At the DFT (r2SCAN) level, MoCr2Si [Ama2] shows a density of states at the Fermi level of 0.52 per eV per atom.
According to r2SCAN+U, Ce$_{2}$Ti$_{2}$SiO$_{9}$ [C2/m] has a number of electrons in occupied 5d states per Ce atom of 1.1, a mean energy of the filled cerium 5d states measured from the valence band edge of -5.02 eV, a number of electrons in occupied 4f states per Ce atom of 1.2, a mean energy of the filled cerium 4f states measured from the valence band edge of -0.42 eV, a number of electrons in occupied 3d states per Ti atom of 1.9 and a mean energy of the filled titanium 3d states measured from the valence band edge of -5.64 eV.
At the hybrid DFT (HSE06) level, Ba$_{2}$NiAuN [P4/mmm] shows a calculated E$_{gap}$ with SO coupling of 0.00 eV.
At the DFT (r2SCAN) level, ZrMnSn [P6$_{3}$/mmc] shows a mean interband ε″ (800–2500 nm) of 27.